First-principles data

## Ni2Pd(100) surface [Immm, #71], 6.6 Å thick film
PET-OMat-S (machine-learned potential) results
surface formation energy: 1.95 J m-2

## NiAs-type CrSb
AM05 results
remark: doubtful
⟨v_F⟩: 4.467 10⁵ m/s

## GaAl2P2As(11-20) surface [P3m1, #156], 7.8 Å thick film
optB88-vdW results
ionization energy: 5.69 eV

## TaHfS2Se2 [Pm, #6], neutral sulfur monovacancy (next to 2 Hf and 1 Ta), 24 atoms per supercell
GGA-PBE results
average DOS within approximately ±0.4 eV of the Fermi level: 0.396 states/eV per atom

## ordered Sc0.5Al0.5N, (11-20)-oriented film, thickness ≈ 9 Å, indexed as {110} in the underlying cubic cell, In substituted for the outermost Al
PW91 results
E_vac − E_CBM: 3.12 eV

## InAs, (001) film, about 14 Å thick, with Bi for the outermost As
GGA-PBE results
remark: doubtful
average DOS within approximately ±0.2 eV of the Fermi level: 0.472 states/eV per atom

## ordered Zn0.5Hg0.5S0.5Se0.5 [P3m1, #156]
HSE results
computed direct gap E_g,dir: 1.150 eV

## BCT-ZnO, neutral oxygen self-interstitial, in-plane strain: +3% biaxial, plane: (001), cell size: 32 atoms, μ_O at the O-rich limit
SevenNet-0 (machine-learned potential) results
formation energy: 1.50 eV

## TiSi3C4 [P3m1], N substituting for C (site 4 of 4), 1 in 16
PET-OMat-S (machine-learned potential) results
substitution energy E_sub: -2.02 eV

## ordered In0.75Ga0.25Bi(001) surface [I-42m, #121], 14.7 Å thick film
r2SCAN+D3(BJ) results
remark: doubtful
average DOS within approximately ±0.2 eV of the Fermi level: 0.226 states/eV per atom

## rock-salt CdS [Fm-3m], Al substituting for Cd, 1 in 16
PET-OMat-S (machine-learned potential) results
substitution energy E_sub: -0.89 eV

## BiAsSb2S6 [Cm]
optB86b-vdW results
remark: doubtful: it includes the strain energy of another functional's geometry
formation energy per atom: -0.33 eV per atom

## Cr3Si [Pm-3n, #223], gallium at the silicon position, 12.5% Ga doping
GGA-PBE results
average DOS within approximately ±0.4 eV of the Fermi level: 0.710 states/eV per atom

## Pd6Bi3SbSe4 [Cm]
GGA-PBE results
volume: 22.4 Å³ per atom

## FeSe, phosphorus at the selenium position in a sheet, 25% P doping
GGA-PBEsol results
remark: doubtful
workfunction: 4.55 eV

## Ge3Si [R3m], (11-20) surface, 5.9 Å film, hydrogen-capped
LDA results
slab thickness between the outermost non-H nuclei: 3.920 angstrom
minimum pair distance r_min (H atoms omitted): 2.373 angstrom

## ordered Sb2Se0.5Te2.5 [P2/m, #10], 2D sheet, 2-layer stack
RPBE+D3 results
E_vac − E_CBM: 4.00 eV

## Pd2PtTiSi4 [Pm, #6], neutral silicon-on-palladium antisite defect (11-fold site), 32 atoms per supercell
LDA results
average DOS within approximately ±0.4 eV of the Fermi level: 0.362 states/eV per atom

## Al2SeS, sheet
GGA-PBE results
remark: doubtful
E_vac − E_CBM: 4.00 eV

## ordered Hg0.5Zn0.5Se(11-20) surface [P3m1, #156], 6.3 Å thick film
PBE+D3(BJ) results
remark: doubtful: it includes the strain energy of another functional's geometry
surface formation energy: 0.35 J m-2

## willemite-II Si3N4, carbon at the nitrogen position, 6.25% C doping
HSE results
remark: doubtful
computed width of the largest electronic gap close to E_F: 2.424 eV
lab value: undoped Si3N4 (amorphous): band gap 5.0 eV (stoichiometric)

## Ru2YSi2 [I4/mmm, #139], hafnium at the yttrium position, site fraction 1/5
r²SCAN results
average DOS within approximately ±0.4 eV of the Fermi level: 0.443 states/eV per atom

## In4AsP3 [Amm2]
GGA-PBE results
volume: 27.2 Å³ per atom

## Pb3Se2Te(010) surface [C2/c, #15], 6.6 Å thick film
r²SCAN results
surface formation energy: 0.51 J m-2